First-principles data

Ge segregant at the Σ11 (113)[1-10] STGB in fcc Cu (1 solute atom per 0.85 nm²) was studied in DFT-r2SCAN (remark: not checked against measurements), where its segregation energy to the free surface, referenced to a substitutional solute in bulk Cu, most favourable site on either fracture surface (negative favours segregation) equals -0.95 eV.